Simulation summary

| compound | case | method | net spin on all the La atoms [electrons] | net spin on all the O atoms [electrons] | net spin on all the Ti atoms [electrons] |
|---|---|---|---|---|---|
| A-type lanthana | Ti atom occupying a La lattice site, charge state 0, total spin 1/2, point group approx. Cs | PBEsol on HSE06 geometries | 0.10 | 0.14 | 0.76 |